DFT results

We ran DFT (PBEsol) on tetragonal Ge₈S₃Se₄Te in P4/mmm, tetragonal and found that its formation enthalpy is -0.20 eV per atom.
We ran RPA@r²SCAN on tetragonal LiSr₂AuO₄ in P4/mmm, tetragonal (remark: doubtful: it includes the strain energy of another functional's geometry) and found that its formation enthalpy is -2.08 eV per atom.
We ran DFT (PBEsol) on rhombohedral MgTa₂Pt₄Zn in R3̄m, rhombohedral and found that its formation enthalpy is -0.54 eV per atom.
We ran MACE-MPA-0 (machine-learned potential) on Mg2LuSbO6 in C2/m and found that its formation enthalpy is -2.61 eV per atom.
We ran DFT (r2SCAN) on HgCu5 in P-62m and found that its formation enthalpy is 0.10 eV per atom.
We ran hybrid DFT (HSE06) on hexagonal Zr₃IrCoNiAl₃ in P6̄2m, hexagonal (remark: doubtful: it includes the strain energy of another functional's geometry) and found that its formation enthalpy is -0.76 eV per atom.
We ran r²SCAN+rVV10 on SnGe2O3 in P21/m and found that its formation enthalpy is -1.25 eV per atom.
We ran MACE-MPA-0 (machine-learned potential) on tetragonal SrNi₂Ga₂ in I4/mmm, tetragonal and found that its formation enthalpy is -0.40 eV per atom.
When monoclinic Pb₃ZnSe₃Te in Pm, monoclinic is calculated with DFT (LDA) (remark: doubtful: it includes the strain energy of another functional's geometry), the formation enthalpy is -0.32 eV per atom.
We ran DFT (PBEsol) on Ba5Mn5O13 in P4/m and found that its formation enthalpy is -2.27 eV per atom.
When orthorhombic ZnBe₄SeTe₄ in Imm2, orthorhombic is calculated with MS1 (remark: doubtful: it includes the strain energy of another functional's geometry), the formation enthalpy is -0.51 eV per atom.
When tetragonal NbMnGa in I4mm, tetragonal is calculated with DFT (r2SCAN) (remark: doubtful: it relaxed to a cell whose proportions differ from the given one's by over 8%), the formation enthalpy is -0.14 eV per atom.
When rhombohedral Ga₄Al₃As₃Sb₄ in R3m, rhombohedral is calculated with SCAN+rVV10 (remark: doubtful: it includes the strain energy of another functional's geometry), the formation enthalpy is -0.23 eV per atom.
When tetragonal SrAg₂Sn₂ in P4/nmm, tetragonal is calculated with DFT (r2SCAN), the formation enthalpy is -0.36 eV per atom.
When orthorhombic Mg₂Hg₂S₃Te in Pmmm, orthorhombic is calculated with hybrid DFT (HSE06) (remark: doubtful: it includes the strain energy of another functional's geometry), the formation enthalpy is -0.63 eV per atom.
When tetragonal Zn₃HfSnO₇ in I4mm, tetragonal is calculated with MS-PBEl (remark: doubtful: it includes the strain energy of another functional's geometry), the formation enthalpy is -1.37 eV per atom.
When tetragonal AuCu₂Mg in I4̄m2, tetragonal is calculated with DFT (PBEsol), the formation enthalpy is -0.21 eV per atom.
When monoclinic Zr₂Pt₃SSe₉ in Cm, monoclinic is calculated with r²SCAN+rVV10 (remark: doubtful: it includes the strain energy of another functional's geometry), the formation enthalpy is -0.86 eV per atom.
We ran DFT (PBEsol) on trigonal Hg₅ZnSe₅Te in P3, trigonal and found that its formation enthalpy is -0.24 eV per atom.
We ran DFT (PBEsol) on tetragonal Zr₃RuZn₂ in I4/mmm, tetragonal (56% unlike-species pairs, I4/mmm ordering) and found that its formation enthalpy is -0.37 eV per atom.
When tetragonal MnAg₅Al in P4/mmm, tetragonal is calculated with hybrid DFT (HSE06), the formation enthalpy is 0.05 eV per atom.
When SrCaN4 in C2 is calculated with DFT (PBEsol), the formation enthalpy is -0.63 eV per atom.
We ran optPBE-vdW on MgSc2GeO6 in P-6m2 and found that its formation enthalpy is -2.92 eV per atom.
We ran DFT (r2SCAN) on tetragonal Ru₃RhNiAl₅ in P4mm, tetragonal and found that its formation enthalpy is -0.83 eV per atom.
We ran rVV10 on monoclinic Ti₂TaS₆ in C2/m, monoclinic and found that its formation enthalpy is -1.36 eV per atom.
When trigonal Ti₅Ru₇ in P3̄m1, trigonal is calculated with DFT (r2SCAN) (remark: doubtful: it includes the strain energy of another functional's geometry), the formation enthalpy is -0.31 eV per atom.
We ran DFT (r2SCAN) on trigonal In₅AlP₅Sb in P3m1, trigonal and found that its formation enthalpy is -0.35 eV per atom.
We ran vdW-DF2 on Pt3C in P6322 and found that its formation enthalpy is 0.41 eV per atom.
We ran DFT (PBEsol) on tetragonal Cu₆NbVTe₈ in P4̄m2, tetragonal and found that its formation enthalpy is -0.24 eV per atom.
We ran TPSS on VTi3S4Te4 in P3m1 (remark: doubtful: it includes the strain energy of another functional's geometry) and found that its formation enthalpy is -0.93 eV per atom.
When orthorhombic CdMg₄SeTe₄ in Imm2, orthorhombic is calculated with DFT (LDA), the formation enthalpy is -0.78 eV per atom.
When BaCa2Zn2CdIn in R3m is calculated with PET-OMAD-S (machine-learned potential), the formation enthalpy is -0.27 eV per atom.